NiCp2 adsorbed on bare anatase TiO2(101), coverage 0.86 per nm², intact; HSE06-D3//r²SCAN+rVV10 (remark: not checked against measurements; the gap nearly closes, so it's sensitive to the cell and method); ΔE_ads (negative means binding): -0.82 eV
PhEt adsorbed on Mo(110) precovered with 8.0 O per nm², 1.12 nm² cell, PhEt: ethylbenzene; r²SCAN+rVV10//rev-vdW-DF2 (remark: the same calculation in rev-vdW-DF2 missed its lab check on clean surfaces; the layer rearranges into a higher form than its reference, and a lower one may exist); binding energy to the surface (negative if bound): -2.41 eV; change in adsorption energy relative to the clean surface (positive = weaker binding): 0.54 eV
H2S on the 2×1 reconstructed Si(100) surface terminated by one F per dimer atom, undissociated, 0.85 molecules/nm²; ωB97M-V//r²SCAN+rVV10 (remark: not checked against measurements); ΔE_ads (negative means binding): -0.34 eV
HfCp(NMe2)3 adsorbed on bare θ-TaN(0001), ending in Ta, undissociated, 1.12 molecules/nm²; r²SCAN+rVV10 (remark: this method missed its lab check; the surface is metastable, as it has a lower form); ΔE_ads (negative means binding): -3.73 eV
HN(CH3)2 adsorbed on Si-terminated tetragonal MoSi2(112) precovered with 2.4 N(CH3)2 per nm², in-plane cell area 1.24 nm²; rev-vdW-DF2 (remark: this method missed its lab check on clean surfaces); binding energy to the surface (negative if bound): -1.33 eV; change in adsorption energy relative to the clean surface (positive = weaker binding): 0.09 eV
AlMe3 adsorbed on TiN(111), with a full layer of O in the places of the next N, and H on one O in three, undissociated, 1.08 molecules/nm²; vdW-DF2 (remark: not checked against measurements; an idealized termination; counts from the monomer, though the vapour can be largely dimers); ΔE_ads (negative means binding): -1.22 eV
SiBr2I2 adsorbate on the Si termination of TiSi(210) (axis convention b < c < a); RPBE//rev-vdW-DF2 (remark: the same calculation in rev-vdW-DF2 missed its lab check; an adsorbate has partly split; some starts fell apart, so it may be short-lived); binding energy to the surface (negative if bound): -0.60 eV; E_f (vs. HBr(g), SiH4(g), HI(g), H2(g)): -3.07 eV
CH3CCH on the (211) surface of rhodium; rev-vdW-DF2 (remark: this method missed its lab check); binding energy to the surface (negative if bound): -3.10 eV; formation energy relative to CH4(g) and H2(g): 1.74 eV
Ta(NMe2)5 adsorbed on amorphous SiO2 with 4.1 OH per nm², undissociated, 0.69 molecules/nm²; RPBE-D3//r²SCAN+rVV10 (remark: the same calculation in r2SCAN+rVV10 missed its lab check; one small patch, and a learned potential made the glass; the surface is metastable, as it has a lower form; at best metastable, as a reacted form is lower in r2SCAN+rVV10); ΔE_ads (negative means binding): -1.16 eV
(bis(trimethylsilyl)amido)diethylindium adsorbed on hydroxylated α-Al2O3(0001), with 15.3 bridging OH per nm², undissociated, 0.73 molecules/nm²; RPBE-D3//r²SCAN+rVV10 (remark: not checked against measurements); ΔE_ads (negative means binding): -1.58 eV
SiH4 on hydroxyl-covered monoclinic HfO2 (-111) with μ1-OH, bridging OH and H2O densities of 2.3, 2.3 and 2.3 nm⁻², respectively, undissociated, 0.76 molecules/nm²; RPA@PBEsol//r²SCAN+rVV10 (remark: not checked against measurements); ΔE_ads (negative means binding): -0.24 eV
H2S on clean GaP(110), undissociated, 0.80 molecules/nm²; r²SCAN+rVV10 (remark: this method missed its lab check); ΔE_ads (negative means binding): -0.96 eV
MeOH adsorbed on Ge(100)-(2×1), with one OH and one H on each dimer, and every OH on the same side of the row, coverage 0.78 per nm², intact; HSE06-D3//r²SCAN+rVV10 (remark: not checked against measurements); ΔE_ads (negative means binding): -0.75 eV
Ti(OiPr)4 adsorbed on β-Si3N4(0001) with 6.0 NH2 and 6.0 NH per nm², coverage 0.67 per nm², intact; rev-vdW-DF2//r²SCAN+rVV10 (remark: not checked against measurements); ΔE_ads (negative means binding): -0.86 eV
HNMe2 adsorbed on bare β-Mo2N(001), coverage 0.69 per nm², intact; vdW-DF2 (remark: the same calculation in r2SCAN+rVV10 missed its lab check; the surface is metastable, as it has a lower form); ΔE_ads (negative means binding): -1.23 eV
AsH3 adsorption on fluorinated β-Ga2O3(010) (2.9 F_t and 8.7 F_br per nm²), undissociated, 0.73 molecules/nm²; HSE06-D3//r²SCAN+rVV10 (remark: not checked against measurements; the surface is metastable, as it has a lower form; a bond of the surface opens); ΔE_ads (negative means binding): -1.30 eV
SiH(NMe2)3 adsorbed on bare RuAl(110), undissociated, 1.00 molecules/nm²; vdW-DF2 (remark: the same calculation in r2SCAN+rVV10 missed its lab check; at best metastable, as a reacted form is lower in r2SCAN+rVV10); ΔE_ads (negative means binding): -0.72 eV
N2H4 coadsorbed with acac on Ru(0001) (acac preadsorbed at 1.9 nm⁻²), 1.59 nm² cell, acac: acetylacetonate; RPBE//rev-vdW-DF2 (remark: the same calculation in rev-vdW-DF2 missed its lab check on clean surfaces); binding energy to the surface (negative if bound): -1.16 eV
MoF6 adsorbed on 4H-SiC(0001), with one OH on each top Si atom, coverage 1.02 per nm², intact; HSE06-D3//r²SCAN+rVV10 (remark: not checked against measurements; the program warned about an electronic state; the gap nearly closes, so it's sensitive to the cell and method; an idealized termination); ΔE_ads (negative means binding): -0.28 eV
atomic H adsorbed on Si0.5Ge0.5(100)-(2×1), with one Cl on each dimer atom, surface concentration 0.82E14 cm-2; RPBE-D3//r²SCAN+rVV10 (remark: not checked against measurements; one random arrangement of the alloy; a bond of the surface opens); ΔE_ads (negative means binding): -1.50 eV; adsorption energy using one-half the total energy of free H2 as the zero: 0.79 eV
HNMe2 adsorbed on fluorinated monoclinic ZrO2(-111), with 18.0 F per nm², undissociated, 0.75 molecules/nm²; rev-vdW-DF2//r²SCAN+rVV10 (remark: not checked against measurements; the surface is metastable, as it has a lower form; a bond of the surface opens); ΔE_ads (negative means binding): -1.18 eV
Hacac* on Cu(111), Hacac: acetylacetone (enol); optB88-vdW//rev-vdW-DF2 (remark: the same calculation in rev-vdW-DF2 missed its lab check); binding energy to the surface (negative if bound): -0.73 eV; E_f [CH4(g)/H2O(g)/H2(g) reference]: 4.50 eV
NO on Al-terminated gamma-TiAl(110); optB88-vdW//rev-vdW-DF2 (remark: the same calculation in rev-vdW-DF2 missed its lab check); binding energy to the surface (negative if bound): -3.94 eV; E_f [NH3(g)/H2O(g)/H2(g) reference]: 0.16 eV
HMe-amd adsorbed on Si-terminated CoSi2(111), HMe-amd: N,N'-dimethylacetamidine; optB88-vdW//rev-vdW-DF2 (remark: the same calculation in rev-vdW-DF2 missed its lab check); binding energy to the surface (negative if bound): -1.56 eV; E_f [CH4(g)/NH3(g)/H2(g) reference]: 2.93 eV